Hf2NbGa, slab model of the (110) surface, ~7 Å thick, outermost Ga replaced by Al
functional: r2SCAN
density of states within about 0.2 eV of the Fermi level: 1.030 states/eV per atom